Computed values

Q: What does transition-state theory on rev-vdW-DF2//r2SCAN+rVV10 give for the reaction Mo(CO)6 → Mo(CO)5* + CO* at a full inhibitor layer of 2,2,6,6-tetramethyl-3,5-heptanedione (enol) (bound by Hthd → C11H19O2* + ½ H2; 1.7 per nm²) on bare TiN(100) slab (A = 1.78 nm², P = 10 Pa) (remark: not checked against measurements; an unconfirmed saddle; its electronic state is in doubt; with estimated vibrations)?
A: The E$_{a}$(from adsorbed state, 250 °C) in the Arrhenius rate law is 0.97 eV, the log10 of the forward rate constant from the adsorbed state (s⁻¹) at 250 °C is 1.3 and the log10 of the forward rate per site in s⁻¹ at 250 °C, ignoring the reverse reaction is -8.2.

Task: estimate the transition-state theory on ωB97M-V//r2SCAN+rVV10 result for the reaction O-[C10H23Si]* + Hf(NMe2)4 → O-Hf(NMe2)3* + [C10H23Si]NMe2 (Hf(NMe2)4 = tetrakis(dimethylamido)hafnium) at a full inhibitor layer of (dimethylamino)dimethyl(octyl)silane (bound by SiMe2(nOct)(NMe2) + H* → SiC10H23* + C2H7N; 2.8 per nm²), less one molecule per cell, on amorphous SiO2 with 4.1 OH per nm² (1.45 nm² cell, gas at 10 Pa) (remark: not checked against measurements; a higher saddle may lie on the way; an unconfirmed saddle; one patch of a glass that a learned potential made; other bonds change too; the reference layer relaxed to a lower form; the separated products may be too high; the slab has a lower form; with estimated vibrations).
Answer: log10 of the site-normalized net reaction rate in s⁻¹ at 150 °C, with competing channels neglected -24.7, log10 of the site-normalized net reaction rate in s⁻¹ at 250 °C, with competing channels neglected -21.2 and log10 of the site-normalized net reaction rate in s⁻¹ at 350 °C, with competing channels neglected -18.8

Q: What does rev-vdW-DF2//r2SCAN+rVV10 give for the reaction HfCl4 → HfCl3* + Cl* at a full inhibitor layer of phenol (bound by phenol → C6H5O* + ½ H2; 2.7 per nm²) on clean tungsten (110) surface (slab cell with a surface area of 1.48 nm²) (remark: not checked against measurements)?
A: The ΔE$_{r}$ for forming the adsorbed products from the non-interacting reactants is -1.14 eV.

Task: estimate the transition-state theory on optB88-vdW//r2SCAN+rVV10 result for the reaction Hf(NMe2)4 → HfC8H24N4(H)* (in which the surface's O-H bond parts, with what it took from the surface in brackets; Hf(NMe2)4 = tetrakis(dimethylamido)hafnium) on amine-functionalized monoclinic HfO$_{2}$(001) bearing 3.8 bridging NH$_{2}$ and 3.8 bridging OH groups per square nanometer (A = 1.06 nm², P = 10 Pa) (remark: r2SCAN+rVV10 missed its lab check on sticking probabilities; crowded by its periodic images; the slab has a lower form; with estimated vibrations).
Answer: log10 of the forward rate constant from the adsorbed state (s⁻¹) at 250 °C 11.8

Task: estimate the transition-state theory on ωB97M-V//r2SCAN+rVV10 result for the reaction acetone → acetone* (bound by its C and its O, with one of the surface's OH pulled off it and onto the C in the product's settled form) on a-Al$_{2}$O$_{3}$ (7.2 OH/nm²) (A = 1.11 nm², P = 10 Pa) (remark: r2SCAN+rVV10 missed its lab check on sticking probabilities; a lower path may exist; includes a surface proton's move; one patch of a glass that a learned potential made; the product can fall back, so it assumes a further step that takes 1 s; the slab has a lower form).
Answer: log10 of the site-normalized net reaction rate in s⁻¹ at 150 °C, with competing channels neglected -7.1, log10 of the site-normalized net reaction rate in s⁻¹ at 250 °C, with competing channels neglected -8.7, log10 of the site-normalized net reaction rate in s⁻¹ at 350 °C, with competing channels neglected -9.7 and log10 of the site-normalized net reaction rate in s⁻¹ at 450 °C, with competing channels neglected -10.5

Task: estimate the r2SCAN+rVV10 result for the reaction HfCp2Me2 → C12H15Hf* + H* (by C-H scission; HfCp2Me2 = bis(cyclopentadienyl)dimethylhafnium) on clean copper (111) surface (slab cell with a surface area of 0.88 nm²).
Answer: zero-point energy correction to the transition-state energy relative to the separated reactants -0.23 eV

Task: estimate the transition-state theory on rev-vdW-DF2//r2SCAN+rVV10 result for the reaction C4H9S* → C4H9* + S* at a full inhibitor layer of butanethiol (bound by BuSH → C4H9S* + ½ H2; 5.7 per nm²) on clean ruthenium (0001) surface (slab cell with a surface area of 1.57 nm²) (remark: r2SCAN+rVV10 missed its lab check on layers' densities and losses; the loss may only thin the layer; the product can fall back, so it assumes a further step that takes 1 s; the products may lie far above their lowest places; with estimated vibrations).
Answer: log10 of the site-normalized net reaction rate in s⁻¹ at 150 °C, with competing channels neglected -2.6

Q: What does HSE06-D3(BJ)//r2SCAN+rVV10 give for the reaction MoOCl3* + H2 → MoHOCl2* + HCl on amorphous MoO3 with 4.1 OH per nm² (a model of molybdenum's native oxide), carrying the product of MoOCl4 → MoOCl3* + Cl* (slab cell with a surface area of 1.46 nm²) (remark: not checked against measurements; one patch of a glass that a learned potential made; the precursor's own reaction is doubtful)?
A: The ΔE$_{r}$ for forming the adsorbed products from the non-interacting reactants is 0.79 eV and the overall energy change of reaction from isolated reactants to isolated products is 0.56 eV.